First-principles data

| formula | space group | case | method | remark | result |
|---|---|---|---|---|---|
| Cu1 Sb1 Se1 Te1 | P3m1, trigonal | - | r²SCAN with independent particles and HSE06's gap, where absorption reaches 1 per μm | by direct transitions alone, 0.14 eV above the indirect gap | photon energy at which the absorption coefficient reaches 1 μm⁻¹ 1.19 eV |
| Lu2Sc2C3 (lutetium scandium carbide) | I213, cubic | (100) facet | r2SCAN | may be polar | surface energy γ 1.96 J m⁻² |
| Br1 Ga2 Hg4 I1 Te6 | Cm, monoclinic | - | r²SCAN+rVV10 | - | theoretical density 6.75 g/cc; decomposition energy ΔEd (compound minus competing phases) 23 meV per atom; cohesive energy 2.25 eV/atom |
| SrCaO2 (strontium calcium oxide) | P4/mmm, tetragonal | - | r2SCAN | - | lattice thermal conductivity along the most conductive direction at 300 K (BTE, r2SCAN) 7.02 W m-1 K-1 |
| In3S4 | C2/m | - | r2SCAN | - | ω_log (r2SCAN) 14.7 meV; defect-free London length λL with the r2SCAN functional 75 nm; clean-limit coherence length (r2SCAN) 213 nm; spread of SC gap Δ(k) over the FS, r2SCAN 29 %; r2SCAN product λ⟨ω²⟩ of EPC constant and mean square phonon frequency 210 meV² |
| MgHgS2 (magnesium mercury sulfide) | P-4m2, tetragonal | - | HSE06 | - | computed band gap 2.09 eV |
| platinum digermanide (PtGe2) | Fm-3m, cubic | - | r2SCAN | - | formation energy from the elements -0.27 eV/atom |
| Ni3Ga2Al | P-3m1 | - | r2SCAN | - | theoretical density 8.02 g/cc; decomposition energy ΔEd (compound minus competing phases) 28 meV per atom; cohesive energy 4.33 eV/atom; D(EF) 0.41 per eV per atom |